Simulation summary

TiMoC [P3m1] by PET-OMAD-S (machine-learned potential) (remark: doubtful: the cell is unstable against strain in DFT) -> elastic stiffness c44 45.28 GPa, Poisson's ratio (Voigt–Reuss–Hill average) 0.348, longitudinal sound velocity v$_l$ (polycrystalline) 6.611 km/s, S-wave velocity of the polycrystalline material 3.191 km/s, Debye characteristic temperature from elastic data 463.1 K